Computed values

| Crystal | Symmetry | Case | Functional | Remark | Result |
|---|---|---|---|---|---|
| InMg6Sn | P4/mmm, tetragonal | Pb substitutional on In (PbIn), 1 out of 8 | DFT-PBEsol | doubtful | DOS within ~0.4 eV of EF 0.436 states/eV per atom |
| Ag2AuSn | I-4m2, tetragonal | Cd substitutional on Au (CdAu), 1 out of 8 | r2SCAN+SOC | - | DOS within ~0.4 eV of EF 0.286 states/eV per atom |
| D022 InPd3 | - | Ga substitutional on In (GaIn), 1 out of 8 | DFT-PBEsol | doubtful: the average over energy may be far from the value at the Fermi level itself, and can even change the other way | DOS within ~0.4 eV of EF 0.581 states/eV per atom |
| C4MoSi2Ta | P3m1, trigonal | Sc substitutional on Mo (ScMo), 1 out of 4 | DFT-PBEsol | - | DOS within ~0.4 eV of EF 0.359 states/eV per atom |
| Co2Ni4Pd5 | P2/m, monoclinic | Al substitutional on Co (AlCo), 1 out of 6 | DFT-r2SCAN | - | DOS within ~0.4 eV of EF 0.969 states/eV per atom; spin polarisation of the electronic states near the Fermi level -60.11 %; net μ_spin per cell 22.58 μB; largest local spin magnetic moment μ_spin 2.057 μB |
| MnRbSe2 | I-4m2, tetragonal | - | optPBE-vdW | - | DOS within ~0.4 eV of EF 0.474 states/eV per atom; spin polarisation of the electronic states near the Fermi level 91.70 %; largest local spin magnetic moment μ_spin 3.653 μB |
| palladium ditelluride | P-3m1, trigonal | Cd substitutional on Pd (CdPd), x_Cd = 11.1% | DFT (LDA) | - | DOS within ~0.4 eV of EF 0.526 states/eV per atom |
| niobium(III) nitride | P-62m, hexagonal | neutral N self-interstitial (N(i)), 36 atoms/cell | r2SCAN+SOC | - | DOS within ~0.4 eV of EF 0.098 states/eV per atom |
| AuPd5Sr8 | I-4, tetragonal | - | TASK | - | DOS within ~0.4 eV of EF 0.415 states/eV per atom |
| CuPd12Sb3 | P4/mmm, tetragonal | neutral Sb vacancy (VSb) (site 1 of 2), 32 atoms/cell | r2SCAN+SOC | - | DOS within ~0.4 eV of EF 0.735 states/eV per atom |
| BCCuY | P4/nmm, tetragonal | Co substitutional on Cu (CoCu), 1 out of 8 | TM | - | DOS within ~0.4 eV of EF 0.315 states/eV per atom |
| Co3GaN | R-3m | - | DFT-r2SCAN | - | DOS within ~0.4 eV of EF 0.413 states/eV per atom; spin polarisation of the electronic states near the Fermi level -45.75 %; largest local spin magnetic moment μ_spin 1.086 μB |